Simulation summary

Within DFT-LDA, ZrNbSn2Te4Se4 (space group Pm) (remark: doubtful: it includes the strain energy of another functional's geometry) is found to have an excess enthalpy over a mechanical mixture of Pm ZrNbSn2Te8 and Pm ZrNbSn2Se8 of -1.386 meV atom⁻¹.